1. SrIr2P2 in P3221: r2SCAN with spin–orbit coupling bandgap (r2SCAN, SOC included) 0.28 eV
2. Na2Ti9O19 in C2/m: r2SCAN with spin–orbit coupling bandgap (r2SCAN, SOC included) 2.70 eV
3. TlScIn2Br6 in R-3: r2SCAN with spin–orbit coupling bandgap (r2SCAN, SOC included) 2.67 eV
4. BaGeS3 in C2/m: r2SCAN with spin–orbit coupling bandgap (r2SCAN, SOC included) 2.48 eV
5. C21H15NS2 in P-1: r2SCAN with spin–orbit coupling bandgap (r2SCAN, SOC included) 2.11 eV
6. Hg5I2 in C2/m: r2SCAN with spin–orbit coupling bandgap (r2SCAN, SOC included) 0.56 eV
7. C9H7BN10 in P-1: r2SCAN with spin–orbit coupling bandgap (r2SCAN, SOC included) 2.74 eV
8. KPb2CuF8 in P-1: r2SCAN with spin–orbit coupling bandgap (r2SCAN, SOC included) 0.47 eV
9. KGa(SO4)2 in C2/m: r2SCAN with spin–orbit coupling bandgap (r2SCAN, SOC included) 5.53 eV
10. HgCd(SeCN)4 in I-4: r2SCAN with spin–orbit coupling bandgap (r2SCAN, SOC included) 2.57 eV
11. RbBi2Cl7 in Cmmm: r2SCAN with spin–orbit coupling bandgap (r2SCAN, SOC included) 1.65 eV
12. Ba3Pd2ThO9 in P-3m1: r2SCAN with spin–orbit coupling bandgap (r2SCAN, SOC included) 0.59 eV
13. Ge5Te4Se in C2/m: r2SCAN with spin–orbit coupling bandgap (r2SCAN, SOC included) 0.00 eV
14. BaZnSiO4 in Cm: r2SCAN with spin–orbit coupling bandgap (r2SCAN, SOC included) 4.28 eV
15. RbLiSrCl4 in P21/m: r2SCAN with spin–orbit coupling bandgap (r2SCAN, SOC included) 5.79 eV
16. YBS3 in P21/c: r2SCAN with spin–orbit coupling bandgap (r2SCAN, SOC included) 2.27 eV